Task: estimate the r²SCAN+rVV10 result for antipolar o-HfO2 (Pbca) with uncompensated V_O on 3.12% of O sites (Hf32O62 supercell in its lowest-energy orientation, clamped to the -2% biaxially strained (001) plane of the polar phase).
Answer: Hf effective coordination number 6.6, average bond length of Hf 2.132 Å, O effective coordination number 3.4 and average bond length of O 2.130 Å

Task: estimate the r²SCAN+rVV10 result for polar orthorhombic Hf0.5Zr0.5O2 (No. 29) with 3.12% of the anions replaced by N and 1.56% of the O sites vacant to balance charge (Hf16Zr16O61N2 SQS supercell, one configuration, matched to the polar phase's (001) plane at 0% biaxial strain, own lowest-energy orientation).
Answer: Hf effective coordination number 6.7, average bond length of Hf 2.134 Å, Zr effective coordination number 6.6, average bond length of Zr 2.144 Å, O effective coordination number 3.4 and average bond length of O 2.138 Å